DFT results

Compound, System, Theory, Remark, Result
hydrogenated a-SiCN containing 39 atom % H (Si36N22C28H54 supercell), "reaction Si-H + NH3 → Si-NH2 + H2 of one molecule with one Si-H bond, at one 1.5 Å bond picked for a low transition state, with the attacked Si bonded to 2 H, 1 N and 1 C, and the leaving H to 1 Si, in the product", r²SCAN+rVV10, the glass is a bond-switching model, Bader atomic charge Q of the attacked silicon centre 2.91 e; AIM charge on the nitrogen atom from the reactant molecule -1.58 e
a-Si2N2O, "reaction Si-O + H2 → Si-H + H-O of one molecule with one Si-O bond, at one 1.63 Å bond picked for a low transition state, with the attacked Si bonded to 3 O and 1 N, and the leaving O to 2 Si at an angle of 120° to the bond, before the molecule comes", r²SCAN+rVV10, a learned potential made the glass, Bader atomic charge Q of the attacked silicon centre 3.19 e; partial charge (Bader) on the leaving O -1.62 e